Simulation summary

We ran r2SCAN+U+rVV10 on ungemachite (K₃Na₈Fe(NO₃)₂(SO₄)₆·6H₂O) and found that its shear modulus is 16 GPa and its E is 42 GPa.

We ran r2SCAN+rVV10 on Cd₂RhTb (Cmcm) and found that its shear modulus is 31 GPa and its E is 84 GPa.

We ran r2SCAN on Ag₂Mg₂Li (Cmcm) and found that its shear modulus is 25 GPa and its E is 65 GPa.

When pyroxene MnCaGe₂O₆ is calculated with r2SCAN+U+rVV10, the shear modulus is 49 GPa and the E is 128 GPa.

When Ga₂SiS (I4̄2d) is calculated with r2SCAN, the shear modulus is 41 GPa and the E is 102 GPa.

When Y₂SiTe (R3̄m) is calculated with r2SCAN, the shear modulus is 42 GPa and the E is 102 GPa.

We ran r2SCAN on ternary skutterudite Ge3Ir2S3 (R-3) and found that its shear modulus is 87 GPa and its E is 215 GPa.

When MnP-type palladium monogermanide is calculated with LDA, the shear modulus is 56 GPa and the E is 151 GPa.